{"compound": "SrFeRhAs2", "space_group": "I-4m2", "system": "neutral Rh-on-Fe antisite, 25-atom cell, from the pure elements", "method": "r2SCAN", "defect formation enthalpy ΔHf [eV]": -1.5}